* Li2MnF4 (space group Pmmn): r2SCAN+U site magnetic moment (max.) 4.08 μB, saturation magnetic polarisation Js 0.00 T, energy of the lowest non-ferromagnetic order relative to the ferromagnetic state -11 meV per magnetic atom
* O6 Pb1 Ta1 Tl1 Zr1 (space group Aem2), (100)-oriented surface: r2SCAN surface energy σ 0.89 J/m2
* SrCu2Si (space group R-3m): r2SCAN D_calc 5.16 g/cm3, decomposition energy ΔEd (compound minus competing phases) 6 meV per atom, cohesive energy 3.88 eV atom⁻¹, N(EF) 0.30 per eV per atom
* In1 Li2 N2 O2 P1 (space group Pmn21): G₀W₀@r2SCAN G0W0 onset of fast impact ionisation for electrons 10.8 eV, theoretical G₀W₀ bandgap Eg entering the impact ionisation rates 4.38 eV, onset energy of fast impact ionization for holes (G0W0) 8.2 eV, G_0W_0 lifetime τe at E − E_CBM = 15 eV 2.15 fs
* Cd1 Cu2 Ga2 Hg3 Mg2 Te10 (space group C2), (120)-oriented surface: r2SCAN+rVV10 (remark: may be polar) surface energy σ 0.47 J/m2
* In4Al2S9 (indium aluminum sulfide) (space group P63cm), carriers: electrons: HSE06 with spin-orbit coupling where it matters, over all directions electron effective mass 0.67 mₑ
* CCTO (CaCu3Ti4O12): r2SCAN+U D_calc 5.04 g/cm3, decomposition energy ΔEd (compound minus competing phases) 1 meV per atom
* In2SnSb2Te2 (space group R-3m), no spin: r2SCAN shear modulus of elasticity 24.2 GPa, modulus of elasticity in tension 59.3 GPa
* Be2 Po1 Te1 (space group P-4m2), temperature: 300: r2SCAN+rVV10 highest principal lattice thermal conductivity (LTC) at 300 K from an r2SCAN phonon BTE calculation 50.78 W m⁻¹ K⁻¹, direction-averaged phonon thermal conductivity of the isotopically pure crystal at 300 K from the Boltzmann transport equation with r2SCAN 55.74 W m⁻¹ K⁻¹, proportion of heat-carrying phonon scattering due to four-phonon interactions in an r2SCAN BTE calculation at 300 K 9.3 %, cutoff MFP giving half of the total lattice thermal conductivity at 300 K by the BTE with the r2SCAN meta-GGA 173.0 nm, lattice thermal conductivity along the a axis at 300 K from the Boltzmann transport equation with r2SCAN 50.78 W m⁻¹ K⁻¹, b-axis κl at T = 300 K obtained by solving the BTE with the r²SCAN functional 50.78 W m⁻¹ K⁻¹
* HfTa8MoGa2 intermetallic (space group Cccm), (041)-oriented surface: r2SCAN surface energy σ 2.42 J/m2
* Nb2N (niobium nitride) (space group P-3m1): r2SCAN theoretical band gap Eg 0.00 eV [lab value: Nb2N (phase not stated): band gap 0 eV (a metal, no gap)]
* ThHf8Se18 (space group R-3m), (0001) surface: r2SCAN+rVV10 surface energy σ 0.15 J/m2
* Ca1 Sb2 Te4 (space group R-3m), temperature: 600, bands: hse06, carriers: holes, doping: 19: perturbation theory (r2SCAN) electronic relative permittivity εel provided to AMSET 17.1
* Al5 Cs1 Ge4 Hf1 O20 Tl4 (space group P-4): HSE06 total magnetic moment per atom 0.00 Bohr magnetons per atom
* TiWN2 (titanium tungsten nitride) (space group P4/mmm): r2SCAN volume 9.8 A^3/atom
* Ca3Mg6SnGeSi3 (space group P63): r2SCAN E_f -0.42 eV atom⁻¹